Mg<sub>3</sub>TeSe<sub>2</sub> (Cc) | diffusion Monte Carlo on cohesion (with LDA's fixed nodes, against r2SCAN+rVV10) | correction by diffusion Monte Carlo to the cohesive energy: -0.09 eV per atom
fluorite-type SrCl<sub>2</sub> (Fm-3m) | diffusion Monte Carlo on cohesion (with LDA's fixed nodes, against r2SCAN+rVV10) | correction by diffusion Monte Carlo to the cohesive energy: -0.11 eV per atom
Cs<sub>3</sub>Mg<sub>2</sub>Cl<sub>7</sub> (I4/mmm) | diffusion Monte Carlo on cohesion (with LDA's fixed nodes, against r2SCAN) | correction by diffusion Monte Carlo to the cohesive energy: 0.11 eV per atom
reedmergnerite (NaSi<sub>3</sub>BO<sub>8</sub>) | diffusion Monte Carlo on cohesion (with LDA's fixed nodes, against r2SCAN+rVV10) | correction by diffusion Monte Carlo to the cohesive energy: -0.06 eV per atom